{"compound": "(110)-oriented tetragonal Fe5Co4 surface", "space_group": "I4/mmm", "system": "thickness t = 17.8 Å", "method": "MACE-MPA-0 (machine-learned potential)", "surface energy [J/m²]": 2.37}
{"compound": "(100)-oriented orthorhombic Cd4HgSSe4 surface", "space_group": "Imm2", "system": "thickness t = 8.6 Å", "method": "GGA-PBEsol", "surface energy [J/m²]": 0.32}
{"compound": "(110)-oriented cubic CaMgAgGa surface", "space_group": "F-43m", "system": "thickness t = 9.8 Å", "method": "HSE", "remark": "doubtful: it includes the strain energy of another functional's geometry", "surface energy [J/m²]": 0.63}
{"compound": "(110)-oriented Heusler NbCo2Ga surface", "system": "thickness t = 8.3 Å", "method": "BLYP", "remark": "doubtful: it includes the strain energy of another functional's geometry", "surface energy [J/m²]": 1.42}
{"compound": "(100)-oriented orthorhombic Sr2CdO3 surface", "space_group": "Immm", "system": "thickness t = 10.6 Å", "method": "rVV10", "remark": "doubtful: it includes the strain energy of another functional's geometry", "surface energy [J/m²]": 1.43}
{"compound": "(010)-oriented monoclinic Co2Ag3Al3 surface", "space_group": "Cm", "system": "thickness t = 4.3 Å", "method": "HSE", "remark": "doubtful: it includes the strain energy of another functional's geometry", "surface energy [J/m²]": 1.32}
{"compound": "CsRb4I5", "space_group": "R-3m", "system": "(11-20) surface, 10.4 Å film", "method": "DFT-LDA", "remark": "doubtful: it includes the strain energy of another functional's geometry", "surface energy [J/m²]": 0.21}
{"compound": "(010)-oriented orthorhombic CrPdAs surface", "space_group": "Pnma", "system": "thickness t = 3.8 Å", "method": "r2SCAN+rVV10", "surface energy [J/m²]": 1.36}
{"compound": "(001)-oriented monoclinic NiFe2Se4 surface", "space_group": "C2/m", "system": "thickness t = 5.2 Å", "method": "PET-OMat-S (machine-learned potential)", "surface energy [J/m²]": 0.40}
{"compound": "(100)-oriented tetragonal BaCuAs surface", "space_group": "I41md", "system": "thickness t = 4.4 Å", "method": "optPBE-vdW", "remark": "doubtful: it includes the strain energy of another functional's geometry", "surface energy [J/m²]": 0.76}
{"compound": "(11-20)-oriented rhombohedral PtPdAgB surface", "space_group": "R3m", "system": "thickness t = 6.1 Å", "method": "BLYP", "remark": "doubtful: it includes the strain energy of another functional's geometry", "surface energy [J/m²]": 0.89}
{"compound": "(11-20)-oriented hexagonal ordered AlP0.5As0.5 surface", "space_group": "P-6m2", "system": "thickness t = 10.9 Å", "method": "DFT-LDA", "remark": "doubtful: it includes the strain energy of another functional's geometry", "surface energy [J/m²]": 1.07}
{"compound": "(001)-oriented tetragonal TiPd4 surface", "space_group": "I4/m", "system": "thickness t = 5.8 Å", "method": "PET-OMAD-S (machine-learned potential)", "surface energy [J/m²]": 1.86}
{"compound": "(100)-oriented triclinic Au6Cu3Ga2 surface", "space_group": "P-1", "system": "thickness t = 4.6 Å", "method": "MACE-MPA-0 (machine-learned potential)", "surface energy [J/m²]": 0.77}
{"compound": "Fe3AlSi2", "space_group": "P4/mmm", "system": "(110) surface, 5.8 Å film", "method": "GGA-PBEsol", "surface energy [J/m²]": 2.44}
{"compound": "(11-20)-oriented dhcp FeH surface", "system": "thickness t = 6.5 Å", "method": "HISS", "remark": "doubtful: it includes the strain energy of another functional's geometry", "surface energy [J/m²]": 1.07}